First-principles data

Crystal	Symmetry	Case	Method	Total spin magnetic moment of the cell [Bohr magnetons]	Maximum atom-resolved spin moment [Bohr magnetons]
MgCd₂S₂Se	Imm2	point defect Sb_{Se}, 1 out of 5	TM	1	0.236